HSE06 hybrid DFT gives Zn on Si's site next to interstitial Ni in diamond cubic Si (Fd-3m) (charge -1, spin 1/2, about Cs symmetry, nucleus: Si with 1 Ni at 2.32 Å, 3 Si at 2.33 to 2.36 Å and 1 Zn at 2.52 Å, 2.32 Å from the atom with the most spin, mean of 2 alike) (remark: the isotropic part lacks core polarization) an isotropic ²⁹Si hyperfine coupling a of -30.9 MHz and an axial ²⁹Si hyperfine coupling b (A∥ = a + 2b) of -15.6 MHz.
r2SCAN on HSE06 geometries predicts that Mn_Si in β-carborundum (3C polytype, charge 0, spin 3/2, about Cs symmetry, nucleus: Si with 4 C at 1.88 to 1.89 Å, 3.09 Å from the atom with the most spin, mean of 2 alike, the lower in isotropic coupling's size of 2 such) (remark: the isotropic part lacks core polarization) has an isotropic ²⁹Si hyperfine coupling a of -10.7 MHz and an axial ²⁹Si hyperfine coupling b (A∥ = a + 2b) of -0.75 MHz.
r2SCAN on HSE06 geometries gives Co_i in zinc blende SiGe (an ordered alloy, charge 0, spin 3/2, about Td symmetry, nucleus: Si with 4 Ge at 2.41 to 2.44 Å and 1 Co at 2.44 Å, 2.44 Å from the atom with the most spin, mean of 4 alike) (remark: the isotropic part lacks core polarization) an isotropic ²⁹Si hyperfine coupling a of -13.8 MHz and an axial ²⁹Si hyperfine coupling b (A∥ = a + 2b) of 0.75 MHz.
r2SCAN on HSE06 geometries gives C on N's site next to N on O's site in Si2N2O (Cmc21) (charge -1, spin 1/2, about C1 symmetry, nucleus: Si with 1 O at 1.63 Å, 2 N at 1.73 Å and 1 C at 1.79 Å, 1.79 Å from the atom with the most spin) (remark: the isotropic part lacks core polarization) an isotropic ²⁹Si hyperfine coupling a of 34.4 MHz and an axial ²⁹Si hyperfine coupling b (A∥ = a + 2b) of -1.60 MHz.
HSE06 hybrid DFT predicts that the Al_Si-Hf_Si associate in β-trisilicon tetranitride (charge 0, spin 1/2, about Cs symmetry, nucleus: Si with 4 N at 1.69 to 1.76 Å, 3.63 Å from the atom with the most spin, mean of 2 alike) (remark: the isotropic part lacks core polarization) has an isotropic ²⁹Si hyperfine coupling a of 4.00 MHz and an axial ²⁹Si hyperfine coupling b (A∥ = a + 2b) of -0.29 MHz.
r2SCAN on HSE06 geometries predicts that Mn on Hf's site in HfSiO4 (I41/amd) (charge -1, spin 2, about C2v symmetry, nucleus: Si with 4 O at 1.63 to 1.64 Å, 3.62 Å from the atom with the most spin, mean of 2 alike) (remark: the isotropic part lacks core polarization) has an isotropic ²⁹Si hyperfine coupling a of -2.72 MHz and an axial ²⁹Si hyperfine coupling b (A∥ = a + 2b) of -0.44 MHz.
HSE06 hybrid DFT gives the F_O-Hf_Si associate in quartz (silicon(IV) oxide) (P3_221) (charge 0, spin 1/2, about C1 symmetry, nucleus: Si with 3 O at 1.61 to 1.62 Å, with the most spin) (remark: this charge is never the stable one; the isotropic part lacks core polarization) an isotropic ²⁹Si hyperfine coupling a of -732 MHz and an axial ²⁹Si hyperfine coupling b (A∥ = a + 2b) of -42.2 MHz.